Simulation summary

H/Ge(110) at a coverage of one H on every top-layer Ge atom, etch step (*Ge)(*GeH)2Ge(OCH3) + HCl(g) → (*Ge)(*GeH)GeCl(OCH3) + *GeH2 (HCl breaking the Ge-Ge chain bond), simulation box with 1.36 nm² in-plane area | rev-vdW-DF2//r²SCAN+rVV10 (remark: r2SCAN+rVV10 missed its lab check on barriers) | ΔE‡ relative to the adsorbed reactants 1.71 eV | E(TS) − E(separated reactants) 1.36 eV | reverse barrier 0.80 eV
AlSb (aluminum antimonide) [F-43m], struck Sb lattice atom, primary knock-on atom with 4 bonds to Al, directed along [1 0.08 0.09], 55° from head-on with a bonded neighbor, aimed 1.6 Å wide of the Al atom 4.9 Å ahead, 144-atom system at 0 K | r²SCAN molecular dynamics (remark: not checked against measurements; from the kinematics of one head-on collision with a free atom) | E_min of H ions to transfer E_d (any surviving defect) 421 eV | E_min of He ions to transfer E_d (any surviving defect) 111 eV | E_min of B ions to transfer E_d (any surviving defect) 45.7 eV | E_min of F ions to transfer E_d (any surviving defect) 29.3 eV | E_min of Ar ions to transfer E_d (any surviving defect) 18.4 eV | E_min of As ions to transfer E_d (any surviving defect) 14.5 eV
amorphous gallium-zinc oxide (1:5 Ga:Zn), O atom (neighbours Ga at 1.81 Å (which has 4 O), Zn at 1.91 Å (4 O), Zn at 2.01 Å (4 O)), defect-free quenched configuration #2, spectral broadening 1 eV, measured ZnO peak used as the energy calibration standard | r²SCAN with half a core hole (remark: such values missed their lab check; a learned potential made the glass) | O K-edge absorption threshold (taken at a cross-section of 0.25 Mb) 532.06 eV | O K-edge XAS centroid (528–548 eV) 538.74 eV | X-ray energy at which the O K-edge absorption has its only peak 536.9 eV
GaN (gallium(III) nitride), (F_N–As_N) defect complex, charge +1, spin 1/2, about C1 symmetry, nucleus: Ga with 3 N at 1.93 to 1.94 Å and 1 As at 2.31 Å, 3.69 Å from the atom with the most spin | PBEsol on HSE06 geometries (remark: this charge is never the stable one) | ⁶⁹Ga quadrupolar coupling constant C_Q 8.16 MHz | Voronoi atomic spin population ρ 0.011 electrons
Ni_4 on fully CH3-terminated Si(111) (one CH3 on each top Si atom), lowest total energy among the structures sampled, no cluster-surface reaction | rev-vdW-DF2 (remark: the same calculation in r2SCAN+rVV10 missed its lab check; an atom lies within the surface; the lowest form lies wholly beneath the top layer; the flat form isn't level) | −E_form per atom of the adsorbed cluster, relative to isolated adatoms (positive = stable) 0.29 eV | energy per atom relative to the bulk metal 0.52 eV | E_frag (2 + 2 atoms, fragments adsorbed) 0.98 eV
GaAs (gallium(III) arsenide), W_Ga, electrically neutral, paramagnetic with 1 unpaired e⁻ | DFT-HSE06 (remark: from a small supercell, whose images affect the defect strongly; the force constants are rough) | on-site force constant of W along the softest direction 18.5 eV/Å² | W self-force constant in the principal direction of intermediate stiffness 19.7 eV/Å² | on-site IFC of W (stiffest axis) 19.7 eV/Å²
the reaction SiH2I2* → SiHI2* + H* on Si-terminated Mo3Si(110) precovered with 17.0 O per nm², 1.35 nm² cell | r²SCAN+rVV10//rev-vdW-DF2 (remark: the same calculation in rev-vdW-DF2 missed its lab check on clean surfaces' barriers; the layer has a lower arrangement that the search missed; the barrier may be too high, as the path starts above the reactants' lowest state; the saddle has no imaginary mode on a rigid slab; the surface itself rearranges; counts from the reactant's rearranged layer; the top may be too high, as its layer is in a higher form than the reactant's; the search may have missed a lower arrangement of the layer; may include a further rebuilding of the surface; the saddle is mainly another motion than the bond's breaking; it binds differently on the clean surface) | E_TS(covered) − E_TS(clean), both relative to the gas phase 1.53 eV
bare, unpassivated NiSi(010) (space group No. 62, Pnma setting, b shortest), C atom (bonded to 2 H, C and Zn) of intact adsorbed ZnEt2, surface coverage 0.44 nm⁻² | PBEsol ΔSCF on r²SCAN+rVV10 geometries (remark: not checked against measurements; the thin slab distorts; the surface is metastable, as it has a lower form; at best metastable, as a reacted form is lower) | core-level C 1s binding-energy shift (relative to C bonded to 2 H, C and Zn in gaseous ZnEt2, after adding the adsorbate-free surface's work function) -1.56 eV
Ga vacancy-H complex in the near-interface region of Al2O3 on (0001) GaN, 0.8 Å into the GaN from its (0001) gallium-face interface with Al2O3 (interface 1) | DFT-HSE06 (remark: one site in one model; the defect moves or rebonds away from this site; includes a wider rearrangement of the stack; not checked against measurements) | H binding energy (positive if bound) relative to interstitial H 5.1 Å into GaN, Fermi level at the GaN VBM 1.44 eV | ΔE_b (positive if bound) with respect to H_i 5.1 Å deep in the GaN, E_F at midgap(GaN) 3.30 eV
initially bare Nb(110), after adsorbing 19.6 H per nm², removal of one surface atom as Nb(g), 0.92 nm² cell | rev-vdW-DF2//r²SCAN+rVV10 (remark: not checked against measurements; an upper bound) | lowest removal energy found among the sites, with any ligands supplied by the surface 8.88 eV
rutile TiO2 with 2 In for Ti and 2 interstitial H in 8 formula units, lowest arrangement found, stress-free, space group Pm, the ideal rutile cell's axes a ≤ b | DFT (LDA) (remark: not checked against measurements; undoped rutile TiO2 comes out much too soft; includes local shifts around the defects) | average polar shift of Ti in the a direction 0.002 angstrom | average b-axis polar displacement of titanium atoms 0.045 angstrom | mean Ti polar displacement along the c axis 0.000 angstrom | ionic dipole moment per unit volume from formal charges 3.8 μC/cm²
TiSi (titanium monosilicide) [Pnma], solute Zn atoms, Δμ_i ≤ 0 and vacancy E_f ≥ 0 as the only bounds on the rich limits, no limits from other compounds | optB86b-vdW on r²SCAN geometries (remark: the same calculation in r2SCAN missed its lab check) | Q (V_Si mechanism, equilibrium, Ti-rich, from the most stable site) 4.11 eV | equilibrium activation energy for diffusion by the Si vacancy mechanism, relative to its most stable site (Si-rich limit) 5.65 eV
(100) surface of Si0.5Ge0.5 in the 2×1 reconstruction with one H at each end of every dimer, etch step (*Si)2Si(OH)2 + H2O(g) + H2O(g) → (*Si)Si(OH)3 + *SiH + H2O(g) (H2O breaking the Si-Si back bond, with a second H2O as the proton's relay; once the site has reacted with 1 H2O), initial coordination shell of Si: two O at 1.64 and 1.65 Å, two Si at 2.36 and 2.36 Å, rupture of the 2.36 Å bond, supercell area 1.22 nm² | rev-vdW-DF2//r²SCAN+rVV10 (remark: not checked against measurements; one random arrangement of the alloy) | coadsorption energy E_coads of both reactant molecules (negative = bound) -1.05 eV | overall reaction energy (isolated reactants to isolated products) -0.69 eV | energy of the separated products relative to the separated reactants for the best site found -0.80 eV | energy of the adsorbed products relative to the separated reactants -0.99 eV | energy required to desorb the volatile reaction product 0.30 eV
reaction Al(CH3)(Cp)* → Al(CH3)* + (Cp)* on Al/Ru-terminated RuAl(110) | harmonic transition-state theory on RPBE//rev-vdW-DF2 (remark: an adsorbate's ring lies on the surface, and has nearly left its metal) | log₁₀ of the forward rate constant k_f (s⁻¹) at 200 °C 12.2 | log₁₀ of the forward rate constant k_f (s⁻¹) at 300 °C 12.3 | log₁₀ of the forward rate constant k_f (s⁻¹) at 400 °C 12.5
intermetallic Cu3Al [Pmmn], free-standing (100) nanofilm (thickness 1.26 nm), a shorter than b, 6 atomic layers | PBEsol on rescaled r²SCAN geometries (remark: this method missed its lab check on elements' work functions) | work function Φ 4.89 eV
monoclinic hafnium dioxide, (Ta_Hf–Ca_Hf) defect complex, charge -2, spin 1/2, about C1 symmetry, nucleus: Hf with 7 O at 2.05 to 2.24 Å, 3.41 Å from the atom with the most spin | r²SCAN on HSE06 geometries | Voronoi atomic spin population ρ 0.010 electrons
amorphous oxide with a metal composition of In:Ga:Zn = 3:1:1, O atom (bonded to 2 In and 1 Zn; 3.01 Å from the defect) at an O vacancy (charge +2; the missing O was bonded to 3 In; nearest metals In at 2.4 Å, In at 2.5 Å, In at 3.0 Å, Zn at 3.1 Å and In at 3.2 Å) | DFT-r2SCAN (remark: such values missed their lab check; a learned potential made the glass) | nuclear quadrupole coupling constant C_Q of ¹⁷O 5.91 MHz | quadrupole asymmetry parameter η 0.09
amorphous indium-zinc oxide (2:1 In:Zn), In atom (bonded to 5 O; 2.84 Å from the defect) at an O vacancy (charge +2; the missing O was bonded to 3 In; nearest metals In at 2.1 Å, In at 2.5 Å, In at 2.8 Å, Zn at 3.0 Å and Zn at 3.3 Å) | DFT-r2SCAN (remark: not checked against measurements; a learned potential made the glass; includes a lasting rearrangement of the glass; without the cell's charged background, about 0.2 eV higher per unit of positive charge; with the core hole its sign may differ) | In 1s binding energy shift in the initial-state approximation, relative to the In mean in the pristine film -0.14 eV | initial-state chemical shift of the In 1s XPS binding energy from the same atom's defect-free value 0.22 eV
bare α-quartz SiO2(0001) closed by siloxane bridges, etch step (*O)SiF3 + HF(g) → *OH + SiF4(g) (HF breaking the last Si-O back bond; once the site has reacted with 3 HF), simulation box with 1.44 nm² in-plane area | r²SCAN+rVV10 (remark: charges from the smooth valence density) | atoms-in-molecules charge on the reacting silicon atom in the transition structure 3.29 e | atoms-in-molecules charge on the reacting oxygen atom in the transition structure -1.56 e | atoms-in-molecules charge on the reacting fluorine atom in the transition structure -0.79 e | atoms-in-molecules charge on the reacting hydrogen atom in the transition structure 0.70 e
amorphous oxide with a metal composition of In:Ga:Zn = 3:2:1, Ga atom (bonded to 4 O; 3.83 Å from the defect) at interstitial H (charge -1; as a hydroxyl; nearest metals In at 2.5 Å, In at 2.6 Å, Ga at 2.6 Å, In at 2.6 Å and In at 2.8 Å) | HSE06 on r²SCAN geometries (remark: such values missed their lab check; a learned potential made the glass; it may ionize in a larger cell; metals trap two of the electrons, and in HSE06 such forms are almost never as stable as charge +1) | ⁷¹Ga quadrupole coupling constant (C_Q) 23.3 MHz
anatase titania [I4_1/amd], Cr_Ti, charge +1, spin 1/2, about Cs symmetry, nucleus: Cr with 6 O at 1.63 to 2.07 Å, part of the defect and with the most spin | DD-PBE0 on HSE06 geometries | Voronoi atomic spin population ρ 1.109 electrons
β-silicon nitride, (C_Si–C_Si) defect complex, N↑ − N↓ equivalent to 1 μB at q = +1 and 0 μB at q = 0, higher-lying local minimum at q = +1 | HSE06 + one-dimensional multiphonon theory (remark: the pair isn't bound at some charges; such values missed their lab check badly, and real capture can be far faster) | direct multiphonon hole capture cross-section at room temperature, charge state 0 2.6e-14 cm² | direct multiphonon hole capture cross-section at 150 K, charge state 0 3.8e-14 cm² | direct multiphonon hole capture cross-section at 450 K, charge state 0 1.9e-14 cm² | hole capture coefficient C_p at room temperature by direct multiphonon capture, initial charge state 0 3e-07 cm³/s | apparent activation energy E_σ for hole capture at charge 0, from the cross-section near 300 K -0.02 eV
H interstitial close to the Ge(001)/SiO2 interface, distance to interface 2 = 0.4 Å, in a-SiO2, CN(O) = 1 at q = +1, CN(O) = 1 at q = -1 | DFT-HSE06 (remark: one site in one model; one charge is only metastable; the H stays a proton, with its electrons on the stack's own atoms; this method missed its lab check; includes rebonding) | mass-weighted displacement ΔQ between charge states +1 and 0 7.5 amu^½ Å
amorphous oxide with a metal composition of In:Ga:Zn = 1:3:2, O atom (bonded to 1 In and 2 Ga; 2.52 Å from the defect) at interstitial H (charge -1; as H on metal; nearest metals Zn at 1.8 Å, In at 2.0 Å, Zn at 2.6 Å, Ga at 2.8 Å and Ga at 2.9 Å) | DFT-r2SCAN (remark: not checked against measurements; a learned potential made the glass; usually not the lowest form at this charge; without the cell's charged background, about 0.2 eV higher per unit of positive charge; with the core hole its sign may differ) | O 1s binding energy shift in the initial-state approximation, relative to the O mean in the pristine film -0.06 eV | initial-state chemical shift of the O 1s XPS binding energy from the same atom's defect-free value -0.26 eV
amorphous Al2O3 with 7.2 OH per nm², N atom (bonded to 2 C and Hf; accepting an H bond from O; one of 4 alike) of intact adsorbed Hf(NEt2)4, coverage 0.45 per nm² | PBEsol ΔSCF on r²SCAN+rVV10 geometries (remark: not checked against measurements; one small patch, and a learned potential made the glass; the surface is metastable, as it has a lower form; at best metastable, as a reacted form is lower) | core-level N 1s binding-energy shift relative to N bonded to 2 C and Hf in gaseous Hf(NEt2)4 -0.81 eV
C [Fd-3m], interstitial He at the 90° Shockley partial, Burgers vector 1/6⟨112⟩, line along ⟨110⟩, glide plane (111), core structure: glide set, with the double-period reconstruction, one defect per 10.1 Å of line | dielectric-dependent r²SCAN hybrid on r²SCAN geometries (remark: the same calculation in r2SCAN missed its lab check in Si) | defect–dislocation binding energy for q = 0, positive for attraction 2.79 eV
reaction Si3H8* → SiH3SiH2SiH2* + H* on Ru/Si-terminated CsCl-type RuSi(110) precovered with 12.3 F per nm², slab area 0.97 × 10⁻¹⁴ cm² per cell | harmonic transition-state theory on rev-vdW-DF2 (remark: this method missed its lab check on clean surfaces' barriers; the layer has a lower arrangement that the search missed; the surface itself rearranges; counts from the reactant's rearranged layer; may include a further rebuilding of the surface) | log10 γ (reaction probability per gas-phase collision with the surface, no blocking by the layer, 300 °C) 0.0
amorphous oxide with a metal composition of In:Ga:Zn = 1:1:4, O atom (bonded to 1 In and 3 Zn; 3.35 Å from the defect) at an O vacancy (charge 0; the missing O was bonded to 4 Zn; nearest metals Zn at 1.6 Å, Zn at 1.7 Å, Zn at 1.8 Å, Zn at 1.8 Å and Ga at 3.5 Å) | HSE06 on r²SCAN geometries (remark: such values missed their lab check; a learned potential made the glass) | nuclear quadrupole coupling constant C_Q of ¹⁷O -2.97 MHz
the aqueous cleavage of the Ge-O bond of Ge(OGeH3)(OH)2-OGeH3 (a cluster model of GeO2) by H2O2 (keeping its O-O bond), 3 further explicit waters, etchant at 1 mol/L, associative path | r²SCAN-D4/SMD//B3LYP-D4 (remark: this method missed its lab check) | activation free energy at 25 °C (largest rise from the reactants or any earlier minimum) 40.3 kJ mol⁻¹ | log10 of the Eyring rate constant per bond (s⁻¹) at 25 °C and 1 M etchant 5.7
H adatom on the mixed Si/Ti-terminated Ti5Si3(0001) surface, H coverage 2.1 atoms/nm², lowest-energy site | rev-vdW-DF2 | H vibrational frequency (lowest of three modes, frozen lattice) 802 cm⁻¹ | middle of the three vibrational frequencies of H (host atoms fixed) 1126 cm⁻¹ | H vib. freq. (fixed host, max. of 3 modes) 1135 cm⁻¹
HfO2:(Si,Ce) in the polar Pca2₁ phase, on 3.12% and 3.12% of cation sites respectively, fully relaxed, single Hf30SiCeO64 SQS | DFT-PBEsol (remark: not checked against measurements; uncertain, as one strain is very soft) | K_VRH 206 GPa | VRH shear modulus 102 GPa
bilayer of ZrSSe (S-Zr-Se from the bottom) in AbC AbC stacking, stacking written from the bottom layer up, anion sites capitalized | DFT (LDA) (remark: not checked against measurements) | vdW gap d_vdW (atomic plane to atomic plane) 2.792 angstrom | electrostatic potential of the top vacuum region relative to the bottom one -95.4 mV | interlayer shear mode frequency in the rigid-layer approximation 20.9 cm⁻¹ | rigid-layer compressional mode frequency 41.2 cm⁻¹